{"formula": "P21/c Hf0.5Zr0.5O2 co-doped with 6.25% Al and 6.25% Ga on the cation sublattice, charge-compensated by vacancies on 3.12% of O sites", "case": "fully relaxed, single Hf14Zr14Al2Ga2O62 SQS", "xc": "DFT (r2SCAN)", "remark": "not checked against measurements", "smallest pseudocubic lattice constant [Å]": 5.104, "b_pc (a_pc ≤ b_pc ≤ c_pc) [Å]": 5.148, "long-axis lattice parameter of the pseudocubic cell [Å]": 5.299}
{"formula": "vacancy-compensated N-doped tetragonal Hf0.5Zr0.5O2 (P42/nmc), with N on 6.25% of anion sites and vacancies on 3.12% of O sites", "case": "fully relaxed, single Hf16Zr16O58N4 SQS", "xc": "DFT-PBEsol", "remark": "not checked against measurements", "smallest pseudocubic lattice constant [Å]": 5.072, "b_pc (a_pc ≤ b_pc ≤ c_pc) [Å]": 5.072, "long-axis lattice parameter of the pseudocubic cell [Å]": 5.131}
{"formula": "Sr-substituted m-phase HfO2 (P21/c) with a Sr cation fraction of 6.25% and a compensating O-vacancy fraction of 3.12%", "case": "fully relaxed, single Hf30Sr2O62 SQS", "xc": "r2SCAN+rVV10", "remark": "not checked against measurements", "smallest pseudocubic lattice constant [Å]": 5.129, "b_pc (a_pc ≤ b_pc ≤ c_pc) [Å]": 5.187, "long-axis lattice parameter of the pseudocubic cell [Å]": 5.307}
{"formula": "tetragonal (P42/nmc) HfO2 with Gd on 3.12% of the cation sites, Sc on 3.12% of the cation sites and compensating vacancies on 1.56% of the O sites", "case": "stress-free, one quasi-random Hf30GdScO63 cell", "xc": "r2SCAN+rVV10", "remark": "not checked against measurements; the tetragonal cell is distorted, and is tetragonal only on average", "smallest pseudocubic lattice constant [Å]": 5.060, "b_pc (a_pc ≤ b_pc ≤ c_pc) [Å]": 5.086, "long-axis lattice parameter of the pseudocubic cell [Å]": 5.170}
{"formula": "antipolar Pbca phase of HfO2 with Y and Ta substituted on 12.5% and 12.5% of the cation sites, respectively", "case": "fully relaxed, single Hf24Y4Ta4O64 SQS", "xc": "DFT-PBEsol", "remark": "not checked against measurements", "smallest pseudocubic lattice constant [Å]": 5.012, "b_pc (a_pc ≤ b_pc ≤ c_pc) [Å]": 5.069, "long-axis lattice parameter of the pseudocubic cell [Å]": 5.228}
{"formula": "tetragonal (P42/nmc) HfO2:Gd with Gd at a cation-site fraction of 6.25% and compensating V_O at an O-site fraction of 1.56%", "case": "fully relaxed, single Hf30Gd2O63 SQS", "xc": "hybrid DFT (HSE06)", "remark": "not checked against measurements; the tetragonal cell is distorted, and is tetragonal only on average", "smallest pseudocubic lattice constant [Å]": 5.112, "b_pc (a_pc ≤ b_pc ≤ c_pc) [Å]": 5.113, "long-axis lattice parameter of the pseudocubic cell [Å]": 5.172}
{"formula": "tetragonal (P42/nmc) ZrO2 with La on 12.5% of the cation sites and F on 6.25% of the anion sites", "case": "stress-free, one quasi-random Zr28La4O60F4 cell", "xc": "r2SCAN+rVV10", "remark": "not checked against measurements; the tetragonal cell is distorted, and is tetragonal only on average", "smallest pseudocubic lattice constant [Å]": 5.181, "b_pc (a_pc ≤ b_pc ≤ c_pc) [Å]": 5.183, "long-axis lattice parameter of the pseudocubic cell [Å]": 5.253}
{"formula": "tetragonal P42/nmc HfO2 with Te substituting 3.12% of the cations", "case": "fully relaxed, single Hf31TeO64 SQS", "xc": "hybrid DFT (HSE06)", "remark": "not checked against measurements; the tetragonal cell is distorted, and is tetragonal only on average", "smallest pseudocubic lattice constant [Å]": 5.078, "b_pc (a_pc ≤ b_pc ≤ c_pc) [Å]": 5.101, "long-axis lattice parameter of the pseudocubic cell [Å]": 5.211}